Relaxed structures from a DFT study of these cases:
- an N dangling bond (backed by three Ga) with added F near the interface of SiO2 on the polar faces of Al0.25Ga0.75N
- an N dangling bond (backed by three Ga) near the interface of SiO2 on the polar faces of Al0.25Ga0.75N

They can include metastable forms and reference structures, such as a clean host or a free molecule. Learned potentials proposed many of the starting structures, and made any amorphous part.

A periodic cell (Al20FGa59H5N75O73Si33, charge +1, net moment 1 μB), relaxed in HSE06:
266
Lattice="11.4786 0 0 -0.4415 11.4701 0 0.8757 -0.6175 24.9292" pbc="T T T"
F 3.587 3.174 0.134
N 2.295 8.868 0.448
N 8.49 7.172 0.48
N 4.663 10.983 0.575
N 9.355 4.15 0.681
N 6.214 4.896 0.723
N 3.273 5.795 0.705
N 0.147 6.448 0.705
N 5.434 7.913 0.667
N 0.949 3.416 0.848
N 10.744 9.553 0.847
N 7.799 10.307 0.848
N 1.871 0.405 0.862
N 10.389 1.12 0.924
N 7.271 1.867 0.859
N 4.397 2.393 0.908
Ga 8.011 5.426 1.243
Ga 10.275 7.714 1.237
Ga 4.111 9.246 1.218
Ga 6.81 0.053 1.347
Ga 3.723 0.616 1.313
Ga 11.06 4.727 1.343
Ga 1.884 7.115 1.259
Ga 7.224 8.505 1.302
Al 1.026 10.057 1.283
Ga 9.044 2.373 1.41
Al 5.013 6.181 1.377
Al 9.49 10.848 1.443
Al 0.591 1.65 1.461
Ga 6.079 3.199 1.502
Ga 2.477 4.29 1.495
N 8.027 5.447 3.23
N 1.966 7.011 3.244
N 10.268 7.717 3.211
N 7.158 8.48 3.249
N 4.107 9.214 3.216
N 1.1 9.979 3.195
N 6.776 0.081 3.294
N 3.729 0.833 3.258
N 0.631 1.642 3.317
N 8.978 2.402 3.347
N 2.805 4.003 3.318
N 11.163 4.692 3.281
N 5.006 6.217 3.271
N 9.446 10.793 3.311
N 5.918 3.202 3.388
Ga 1.943 0.319 3.883
Ga 10.324 1.116 3.936
Ga 4.13 2.639 3.909
Ga 9.381 4.208 3.932
Al 6.319 4.981 3.926
Al 3.272 5.771 3.923
Ga 0.156 6.485 3.884
Ga 8.509 7.221 3.899
Al 5.429 7.987 3.873
Al 2.382 8.758 3.887
Ga 10.778 9.496 3.869
Ga 7.663 10.266 3.918
Ga 4.587 11.003 3.925
Ga 7.22 1.856 3.974
Ga 1.004 3.424 3.96
N 1.94 0.338 5.815
N 4.11 2.649 5.841
N 6.323 4.97 5.809
N 3.232 5.753 5.805
N 0.185 6.451 5.845
N 8.522 7.244 5.843
N 5.416 8.024 5.775
N 2.405 8.737 5.804
N 10.777 9.51 5.808
N 10.321 1.112 5.861
N 7.19 1.837 5.896
N 0.996 3.444 5.871
N 9.44 4.214 5.867
N 7.624 10.306 5.868
N 4.598 11.006 5.876
Al 1.926 6.982 6.425
Al 6.768 0.083 6.487
Ga 3.7 0.842 6.474
Ga 0.617 1.617 6.478
Ga 8.982 2.396 6.46
Ga 5.893 3.184 6.484
Ga 2.784 3.955 6.455
Al 11.182 4.698 6.457
Ga 8.078 5.463 6.521
Ga 5.014 6.247 6.508
Ga 10.302 7.744 6.465
Ga 7.176 8.506 6.502
Al 4.143 9.251 6.454
Ga 1.057 10.029 6.46
Ga 9.432 10.778 6.452
N 11.186 4.666 8.332
N 1.933 6.96 8.318
N 6.762 0.106 8.375
N 3.676 0.887 8.42
N 0.653 1.576 8.41
N 8.978 2.383 8.371
N 5.864 3.225 8.429
N 2.815 3.916 8.38
N 10.279 7.77 8.404
N 4.18 9.231 8.361
N 1.07 10.093 8.416
N 9.441 10.765 8.38
N 8.036 5.442 8.464
N 5.062 6.245 8.49
N 7.136 8.48 8.458
Al 4.118 2.675 8.943
Ga 0.121 6.462 8.94
Ga 2.384 8.759 8.919
Al 1.961 0.368 9.047
Ga 10.31 1.098 8.973
Ga 7.209 1.908 9.022
Ga 1.034 3.389 9.036
Ga 9.418 4.163 9.018
Ga 3.277 5.683 9.032
Ga 7.662 10.281 9.005
Ga 4.563 11.041 9.026
Al 6.321 4.949 9.136
Ga 8.515 7.239 9.107
Ga 10.78 9.538 9.081
Al 5.425 8.008 9.153
N 4.089 2.725 10.774
N 10.302 1.114 10.87
N 9.436 4.104 10.922
N 0.158 6.487 10.857
N 2.361 8.686 10.851
N 7.699 10.291 10.916
N 1.998 0.387 10.992
N 7.256 1.915 10.966
N 0.994 3.307 10.974
N 3.204 5.722 11.008
N 8.536 7.242 11.042
N 4.534 11.023 11.008
N 6.317 4.93 11.092
N 5.345 8.078 11.138
N 10.831 9.581 11.073
Al 1.877 6.952 11.182
Ga 6.798 0.112 11.518
Ga 3.808 1.001 11.502
Al 0.551 1.536 11.55
Al 9.026 2.368 11.547
Ga 11.199 4.671 11.519
Ga 5.823 3.081 11.578
Ga 2.749 3.891 11.648
Ga 1.181 10.051 11.571
Ga 9.436 10.832 11.551
Ga 8.164 5.406 11.662
Ga 10.334 7.738 11.737
Ga 7.221 8.543 11.684
Al 3.945 9.334 11.656
Ga 4.975 6.215 11.799
O 5.072 1.994 13.029
O 2.696 9.729 13.106
O 11.715 0.934 13.159
O 9.325 2.133 13.234
H 2.802 3.783 13.171
O 11.392 5.148 13.249
O 6.938 -0.069 13.285
H 10.546 7.851 13.254
O 8.707 5.252 13.371
O 7.527 8.922 13.448
O 4.976 6.042 13.622
O 9.083 11.042 13.713
Si 10.305 1.08 13.945
Si 7.498 10.413 14.035
Si 10.094 5.235 14.185
Si 5.21 2.278 14.643
O 3.282 7.693 14.639
Si 3.016 9.273 14.688
O 6.388 3.413 14.773
O 4.397 10.045 14.928
Si 4.146 6.353 14.968
O 3.74 2.719 15.15
O 10.178 3.996 15.212
O 10.102 6.545 15.171
O 3.008 5.224 15.254
O 10.644 1.455 15.475
O 5.616 1.019 15.552
O 6.926 10.483 15.558
O 1.169 3.229 15.69
Si 2.699 3.745 15.834
O 1.894 9.544 15.819
O 7.764 5.58 15.893
Si 5.38 10.925 15.859
Si 11.082 2.946 16.003
Si 7.132 4.068 16.067
O 5.058 6.573 16.33
Si 8.957 6.657 16.287
O 8.652 8.253 16.527
O 8.148 3.005 16.736
O 10.937 9.636 16.654
O 5.939 4.265 17.148
Si 0.985 9.389 17.166
O 2.978 3.779 17.405
Si 9.489 9.377 17.354
O 4.895 10.598 17.358
O 10.633 3.047 17.567
O 8.633 10.73 17.633
Si 5.603 5.761 17.66
O 9.476 6.165 17.741
O 1.11 7.94 17.929
Si 9.081 2.958 18.069
O 1.444 10.542 18.232
O 6.931 6.271 18.49
O 4.403 5.635 18.725
Si 3.15 4.606 18.757
Si 5.396 -0.449 18.914
O 8.894 1.581 18.869
Si 8.439 5.766 18.917
O 9.895 8.902 18.854
Si 8.495 0.031 18.956
O 1.851 5.539 18.998
O 8.593 4.155 19.064
O 6.925 -0.085 19.173
O 4.524 0.9 19.165
Si 1.405 7.064 19.286
Si 1.696 -0.365 19.751
O 3.425 3.435 19.829
O 4.466 9.733 19.795
O 2.113 1.183 19.96
O 2.62 7.811 20.049
Si 3.594 1.857 20.1
Si 9.971 9.836 20.182
O 11.209 10.863 20.188
O 8.919 6.483 20.282
O 11.594 6.888 20.276
O 8.681 10.784 20.27
Si 3.28 9.122 20.713
O 2.16 10.28 20.804
Si 10.197 7.123 21.039
O 10.054 8.712 21.322
O 4.297 1.881 21.561
O 5.875 -0.212 22.055
O 3.646 8.718 22.259
Si 5.251 1.145 22.609
O 10.112 6.458 22.558
O 6.185 8.624 23.119
O 5.382 4.29 23.169
O 1.59 7.289 23.243
O 11.476 4.267 23.311
O 10.209 1.906 23.391
O 6.41 1.953 23.418
O 8.77 4.085 23.371
O 2.758 4.686 23.369
O 7.412 6.254 23.387
O 1.576 0.897 23.529
O 4.662 6.661 23.541
Si 2.697 8.388 23.542
Ga 6.052 10.356 23.473
O 8.224 -0.564 23.601
O 8.745 8.33 23.573
O 10.358 10.343 23.634
O 4.174 0.496 23.727
Ga 7.004 3.723 23.682
Ga 1.188 5.565 23.67
Si 8.965 6.747 23.661
O 1.938 9.838 23.691
Si 10.194 3.451 23.788
Si 4.209 5.119 23.806
Si 6.165 7.235 23.814
Ga 11.301 0.586 23.865
Si 2.716 -0.09 24.021
Si 8.887 9.851 24.008
H 8.105 1.227 24.764
H 1.878 2.79 24.754
H 11.566 9.042 24.757

A periodic cell (Al20FGa59H5N75O73Si33), relaxed in HSE06:
266
Lattice="11.4786 0 0 -0.4415 11.4701 0 0.8757 -0.6175 24.9292" pbc="T T T"
N 8.495 7.171 0.492
N 2.303 8.834 0.467
N 4.641 11.041 0.584
N 9.393 4.152 0.686
N 6.22 4.887 0.717
N 3.302 5.713 0.729
N 0.169 6.435 0.716
N 5.43 7.929 0.694
N 1.872 0.394 0.865
N 10.38 1.133 0.932
N 7.215 1.897 0.854
N 1.022 3.401 0.886
N 10.749 9.55 0.857
N 7.794 10.319 0.856
N 4.036 2.708 1.028
Ga 8.012 5.399 1.234
Ga 10.293 7.7 1.235
Ga 4.101 9.288 1.222
Ga 6.796 0.075 1.344
Ga 3.733 0.794 1.266
Ga 1.928 7.037 1.271
Ga 7.226 8.51 1.307
Al 1.044 10.049 1.283
Ga 9.008 2.386 1.397
Ga 5.901 3.171 1.448
Ga 11.131 4.698 1.352
Al 5.018 6.173 1.378
Al 9.493 10.853 1.44
Al 0.599 1.651 1.461
Ga 2.706 4.056 1.538
N 8.021 5.448 3.23
N 10.27 7.718 3.216
N 4.104 9.23 3.224
N 1.099 9.985 3.204
N 6.772 0.09 3.296
N 3.727 0.867 3.255
N 0.624 1.649 3.325
N 8.965 2.406 3.342
N 11.155 4.694 3.296
N 4.999 6.222 3.281
N 1.969 7.018 3.263
N 7.158 8.486 3.256
N 9.443 10.797 3.312
N 5.886 3.203 3.371
N 2.782 4.024 3.439
Ga 1.95 0.332 3.866
Ga 10.318 1.126 3.923
Ga 4.11 2.66 3.947
Ga 9.375 4.212 3.921
Al 6.307 4.973 3.907
Al 3.26 5.775 3.941
Ga 0.16 6.485 3.88
Ga 8.506 7.219 3.888
Al 5.423 7.993 3.865
Al 2.38 8.764 3.884
Ga 10.778 9.501 3.86
Ga 7.657 10.276 3.91
Ga 4.571 11.028 3.906
Ga 7.197 1.877 3.95
Ga 1.001 3.437 3.972
N 1.936 0.345 5.814
N 6.316 4.972 5.805
N 3.231 5.77 5.834
N 8.516 7.248 5.842
N 5.412 8.03 5.776
N 2.399 8.744 5.811
N 10.769 9.515 5.808
N 10.312 1.117 5.859
N 7.181 1.846 5.889
N 4.108 2.652 5.883
N 0.982 3.446 5.895
N 9.431 4.218 5.867
N 0.181 6.455 5.854
N 7.617 10.313 5.867
N 4.591 11.014 5.874
Ga 8.972 2.4 6.447
Al 1.92 6.991 6.429
Al 4.139 9.259 6.443
Ga 1.051 10.037 6.447
Ga 9.425 10.784 6.44
Al 6.759 0.092 6.472
Ga 3.694 0.844 6.475
Ga 0.609 1.621 6.469
Ga 5.89 3.19 6.485
Ga 2.773 3.965 6.453
Al 11.171 4.702 6.456
Ga 8.07 5.466 6.509
Ga 5.012 6.254 6.503
Ga 10.295 7.747 6.454
Ga 7.171 8.512 6.49
N 11.174 4.672 8.337
N 1.923 6.967 8.33
N 6.754 0.112 8.37
N 3.667 0.888 8.429
N 0.643 1.579 8.411
N 8.97 2.387 8.367
N 5.859 3.232 8.438
N 2.805 3.923 8.388
N 10.268 7.774 8.401
N 4.175 9.235 8.358
N 1.06 10.098 8.413
N 9.431 10.771 8.376
N 8.027 5.447 8.462
N 5.058 6.25 8.495
N 7.128 8.485 8.455
Al 4.111 2.68 8.936
Ga 0.109 6.467 8.934
Ga 2.378 8.768 8.909
Al 1.949 0.372 9.036
Ga 10.301 1.104 8.963
Ga 7.202 1.912 9.016
Ga 1.026 3.394 9.028
Ga 9.407 4.167 9.011
Ga 3.273 5.687 9.026
Ga 7.652 10.286 8.993
Ga 4.558 11.044 9.017
Al 6.315 4.954 9.134
Ga 8.506 7.243 9.098
Al 5.418 8.012 9.147
Ga 10.769 9.541 9.065
N 4.081 2.727 10.773
N 2.354 8.694 10.846
N 10.293 1.119 10.865
N 9.427 4.107 10.921
N 0.148 6.492 10.855
N 7.687 10.295 10.91
N 1.984 0.389 10.987
N 7.249 1.916 10.964
N 0.986 3.311 10.972
N 3.198 5.726 11.01
N 8.527 7.245 11.039
N 4.526 11.024 11.007
N 6.31 4.933 11.095
N 5.337 8.081 11.139
N 10.818 9.582 11.064
Al 1.87 6.957 11.161
Ga 6.788 0.115 11.514
Ga 3.793 0.998 11.476
Al 0.541 1.542 11.542
Al 9.017 2.371 11.542
Ga 11.192 4.675 11.511
Ga 1.165 10.052 11.545
Ga 9.425 10.836 11.532
Ga 5.816 3.083 11.574
Ga 2.741 3.894 11.644
Ga 8.157 5.409 11.659
Ga 10.325 7.74 11.729
Ga 7.213 8.546 11.678
Al 3.937 9.336 11.657
Ga 4.967 6.218 11.798
O 5.08 2.005 13.033
O 2.71 9.714 13.112
O 11.709 0.944 13.154
O 9.315 2.137 13.231
H 2.794 3.784 13.168
O 11.386 5.148 13.245
H 10.534 7.855 13.248
O 6.933 -0.067 13.283
O 8.702 5.259 13.371
O 7.522 8.926 13.445
O 4.974 6.043 13.625
O 9.078 11.046 13.715
Si 10.297 1.084 13.939
Si 7.494 10.417 14.033
Si 10.089 5.236 14.182
Si 5.214 2.28 14.643
O 3.289 7.689 14.666
Si 3.023 9.269 14.693
O 6.391 3.416 14.783
O 4.399 10.045 14.941
Si 4.151 6.347 14.976
O 3.743 2.715 15.156
O 10.179 3.998 15.211
O 10.101 6.544 15.172
O 3.012 5.22 15.263
O 10.641 1.458 15.47
O 5.619 1.021 15.555
O 6.927 10.486 15.558
O 1.171 3.227 15.691
Si 2.702 3.74 15.841
O 1.894 9.54 15.82
O 7.767 5.575 15.899
Si 5.383 10.927 15.868
Si 11.083 2.946 16
Si 7.137 4.063 16.076
O 5.067 6.558 16.338
Si 8.96 6.653 16.292
O 8.652 8.249 16.531
O 8.155 2.999 16.738
O 10.941 9.626 16.657
O 5.949 4.254 17.162
Si 0.989 9.377 17.17
O 2.979 3.772 17.412
Si 9.492 9.372 17.358
O 4.899 10.6 17.366
O 10.639 3.046 17.565
O 8.639 10.726 17.633
Si 5.607 5.75 17.672
O 9.48 6.16 17.743
O 1.111 7.926 17.93
Si 9.088 2.953 18.073
O 1.45 10.529 18.235
O 6.937 6.265 18.496
O 4.406 5.621 18.733
Si 3.153 4.592 18.77
Si 5.4 -0.458 18.929
O 8.904 1.574 18.868
Si 8.446 5.762 18.925
O 9.894 8.895 18.856
Si 8.501 0.025 18.96
O 1.855 5.529 19.004
O 8.6 4.15 19.064
O 6.932 -0.089 19.17
O 4.529 0.891 19.18
Si 1.407 7.055 19.294
Si 1.704 -0.378 19.756
O 3.429 3.419 19.837
O 4.47 9.717 19.794
O 2.114 1.171 19.957
O 2.625 7.804 20.044
Si 3.596 1.841 20.122
Si 9.976 9.828 20.187
O 11.214 10.853 20.182
O 8.926 6.48 20.283
O 11.594 6.88 20.277
O 8.688 10.777 20.27
Si 3.288 9.107 20.728
O 2.167 10.267 20.806
Si 10.201 7.114 21.057
O 10.062 8.706 21.325
O 4.282 1.852 21.584
O 5.902 -0.236 22.024
O 3.655 8.693 22.262
Si 5.285 1.121 22.599
O 10.106 6.456 22.566
O 5.449 4.359 23.099
O 1.611 7.26 23.241
O 6.171 8.624 23.153
O 6.501 1.942 23.296
O 11.496 4.274 23.296
O 10.242 1.915 23.385
O 8.796 4.097 23.385
O 2.799 4.663 23.355
O 7.415 6.273 23.406
O 1.607 0.857 23.508
Ga 6.041 10.362 23.489
O 8.222 -0.566 23.597
O 4.649 6.652 23.599
Si 2.722 8.349 23.565
O 8.763 8.338 23.58
O 10.358 10.356 23.643
O 4.224 0.391 23.709
Ga 7.022 3.707 23.665
Ga 1.237 5.534 23.691
Si 8.967 6.752 23.68
O 1.952 9.796 23.707
Si 10.222 3.458 23.795
Si 4.247 5.074 23.833
Si 6.155 7.233 23.846
Ga 11.328 0.594 23.878
Si 2.739 -0.128 24.028
Si 8.888 9.86 24.017
F 4.533 2.556 24.639
H 8.062 1.24 24.758
H 1.98 2.786 24.795
H 11.578 9.038 24.767

A periodic cell (Al20FGa59H5N75O73Si33, charge -1, net moment 1 μB), relaxed in HSE06:
266
Lattice="11.4786 0 0 -0.4415 11.4701 0 0.8757 -0.6175 24.9292" pbc="T T T"
N 8.496 7.189 0.497
N 2.281 8.845 0.479
N 4.624 11.026 0.606
N 9.378 4.161 0.699
N 6.21 4.906 0.724
N 3.277 5.731 0.708
N 0.164 6.438 0.702
N 5.427 7.933 0.706
N 1.836 0.387 0.924
N 7.226 1.891 0.864
N 0.971 3.369 0.885
N 10.74 9.558 0.859
N 7.774 10.32 0.851
N 10.355 1.13 0.952
N 4.126 2.623 1.191
Ga 7.999 5.415 1.23
Ga 1.936 7.016 1.239
Ga 10.296 7.701 1.225
Ga 4.085 9.269 1.218
Ga 6.78 0.078 1.349
Ga 3.725 0.784 1.291
Ga 2.768 3.966 1.297
Ga 11.135 4.702 1.333
Ga 7.205 8.51 1.303
Al 1.031 10.043 1.311
Ga 9 2.395 1.407
Ga 5.915 3.171 1.44
Al 4.978 6.175 1.354
Al 9.473 10.849 1.436
Al 0.568 1.644 1.497
N 8.013 5.448 3.231
N 10.258 7.713 3.213
N 4.089 9.214 3.231
N 1.08 9.967 3.227
N 6.757 0.083 3.304
N 3.705 0.824 3.302
N 2.781 3.992 3.332
N 11.145 4.691 3.289
N 4.987 6.212 3.271
N 1.954 7.007 3.256
N 7.144 8.481 3.259
N 9.425 10.787 3.314
N 0.603 1.633 3.354
N 8.954 2.403 3.354
N 5.903 3.205 3.389
Ga 1.931 0.315 3.875
Ga 10.298 1.119 3.922
Ga 7.185 1.873 3.949
Ga 4.098 2.656 3.888
Ga 1.023 3.442 3.92
Ga 9.37 4.212 3.908
Al 6.297 4.971 3.895
Al 3.24 5.732 3.874
Ga 0.154 6.477 3.857
Ga 8.494 7.215 3.876
Al 5.405 7.975 3.851
Al 2.368 8.742 3.878
Ga 10.759 9.489 3.856
Ga 7.639 10.267 3.902
Ga 4.557 11.005 3.909
N 1.915 0.331 5.83
N 6.303 4.966 5.802
N 3.213 5.748 5.798
N 0.166 6.447 5.845
N 8.498 7.238 5.836
N 5.395 8.016 5.771
N 2.384 8.729 5.813
N 10.748 9.504 5.81
N 10.29 1.108 5.86
N 7.167 1.834 5.893
N 4.094 2.643 5.857
N 0.974 3.442 5.866
N 9.417 4.211 5.863
N 7.598 10.301 5.865
N 4.578 10.997 5.883
Ga 3.683 0.84 6.447
Ga 0.59 1.623 6.439
Ga 8.954 2.396 6.435
Ga 2.764 3.95 6.424
Al 11.162 4.691 6.43
Al 1.909 6.97 6.403
Ga 10.278 7.729 6.433
Al 4.123 9.243 6.433
Ga 1.033 10.019 6.432
Ga 9.402 10.776 6.422
Al 6.743 0.082 6.463
Ga 5.869 3.181 6.461
Ga 8.053 5.456 6.495
Ga 4.988 6.237 6.478
Ga 7.152 8.498 6.476
N 11.159 4.661 8.321
N 1.91 6.952 8.319
N 6.735 0.102 8.362
N 3.65 0.879 8.418
N 0.617 1.578 8.389
N 8.949 2.382 8.359
N 5.841 3.221 8.428
N 2.792 3.911 8.374
N 10.244 7.753 8.383
N 7.109 8.473 8.447
N 4.156 9.218 8.353
N 1.035 10.078 8.41
N 9.402 10.766 8.361
N 8.009 5.434 8.455
N 5.039 6.236 8.485
Ga 10.279 1.099 8.939
Al 4.096 2.672 8.922
Ga 0.093 6.456 8.911
Ga 2.364 8.75 8.892
Al 1.921 0.368 8.979
Ga 7.182 1.903 9.001
Ga 1.012 3.388 9.004
Ga 9.391 4.16 8.996
Ga 3.258 5.673 9.014
Ga 10.724 9.522 9.017
Ga 7.625 10.275 8.978
Ga 4.541 11.027 8.993
Al 6.297 4.942 9.121
Ga 8.483 7.227 9.084
Al 5.401 7.995 9.137
N 10.271 1.111 10.845
N 4.065 2.706 10.772
N 0.129 6.485 10.837
N 2.327 8.693 10.849
N 1.941 0.377 10.935
N 9.413 4.1 10.911
N 7.655 10.285 10.897
N 7.235 1.904 10.951
N 0.973 3.306 10.954
N 3.181 5.717 11.008
N 8.505 7.23 11.028
N 10.755 9.564 11.015
N 4.505 11.006 10.987
N 6.295 4.92 11.09
N 5.323 8.066 11.128
Al 1.849 6.947 11.154
Ga 3.749 0.959 11.387
Ga 1.084 10.041 11.384
Ga 6.76 0.109 11.505
Al 0.516 1.543 11.51
Al 8.999 2.363 11.524
Ga 11.177 4.669 11.495
Ga 9.388 10.833 11.506
Ga 5.806 3.07 11.579
Ga 2.725 3.88 11.64
Ga 8.143 5.396 11.658
Ga 10.297 7.726 11.708
Ga 7.194 8.535 11.667
Al 3.928 9.318 11.68
Ga 4.956 6.209 11.792
O 11.707 0.96 13.129
O 5.147 2.046 13.054
O 9.306 2.138 13.217
H 2.784 3.759 13.164
O 11.393 5.148 13.227
H 10.524 7.856 13.223
O 2.884 9.623 13.164
O 6.911 -0.106 13.272
O 8.714 5.258 13.369
O 7.535 8.912 13.432
O 4.984 6.064 13.623
O 9.078 11.049 13.674
Si 10.298 1.088 13.914
Si 7.502 10.405 14.015
Si 10.104 5.234 14.177
Si 5.269 2.28 14.662
O 6.426 3.43 14.835
O 3.328 7.656 14.825
Si 3.101 9.237 14.754
Si 4.201 6.312 15.01
O 4.455 10.013 15.091
O 3.785 2.671 15.18
O 10.22 3.993 15.203
O 10.122 6.54 15.171
O 3.068 5.171 15.262
O 10.651 1.451 15.446
O 5.692 1.019 15.565
O 6.995 10.495 15.557
O 1.212 3.196 15.685
O 1.898 9.546 15.804
Si 2.745 3.703 15.853
O 7.821 5.549 15.938
Si 5.462 10.938 15.931
Si 11.119 2.93 15.986
Si 7.192 4.039 16.128
Si 9.002 6.645 16.313
O 5.15 6.479 16.353
O 8.682 8.239 16.552
O 10.944 9.658 16.683
O 8.221 2.966 16.76
O 6.03 4.206 17.246
Si 1.006 9.392 17.163
O 3.018 3.753 17.423
Si 9.502 9.373 17.39
O 5.052 10.66 17.456
O 10.7 3.027 17.558
Si 5.668 5.71 17.716
O 8.617 10.705 17.693
O 9.539 6.16 17.76
O 1.109 7.938 17.923
Si 9.158 2.935 18.093
O 1.495 10.541 18.217
O 6.995 6.247 18.529
Si 3.181 4.588 18.778
O 4.446 5.605 18.751
O 8.992 1.564 18.903
Si 8.511 5.754 18.948
O 9.913 8.884 18.879
Si 5.467 -0.421 19.026
Si 8.544 0.028 19.036
O 1.885 5.54 18.96
O 8.679 4.142 19.074
O 4.568 0.91 19.248
O 6.984 -0.027 19.329
Si 1.44 7.06 19.279
Si 1.747 -0.378 19.745
O 3.436 3.426 19.853
O 4.531 9.733 19.855
O 2.139 1.172 19.96
O 2.676 7.816 19.985
Si 3.61 1.856 20.173
Si 10.031 9.817 20.208
O 11.253 10.854 20.152
O 8.99 6.478 20.299
O 11.65 6.866 20.289
O 8.746 10.765 20.327
Si 3.318 9.094 20.737
O 2.197 10.254 20.789
Si 10.263 7.107 21.083
O 10.151 8.701 21.341
O 4.244 1.889 21.646
O 5.77 -0.156 22.184
O 3.636 8.625 22.257
O 10.133 6.458 22.587
Si 5.202 1.234 22.759
O 5.549 4.517 22.908
O 2.772 5.015 23.037
O 6.156 8.624 23.175
O 11.505 4.285 23.332
O 1.449 7.418 23.322
O 10.224 1.937 23.39
O 8.797 4.124 23.392
O 7.431 6.303 23.422
O 1.57 0.876 23.535
O 6.397 2.039 23.485
Ga 6.007 10.358 23.537
O 8.192 -0.564 23.585
Ga 1.211 5.62 23.65
Si 2.699 8.37 23.582
O 8.787 8.357 23.553
O 10.334 10.383 23.643
Ga 6.999 3.811 23.669
Si 4.212 4.926 23.731
O 4.641 6.609 23.657
Si 8.974 6.773 23.687
O 2.051 9.877 23.684
Si 10.215 3.481 23.809
Si 6.116 7.21 23.846
O 4.162 0.614 23.91
Ga 11.297 0.615 23.902
Si 8.867 9.873 24.013
Si 2.717 -0.062 24.1
F 3.918 3.213 24.136
H 8.066 1.249 24.769
H 1.881 2.697 24.793
H 11.586 9.026 24.767
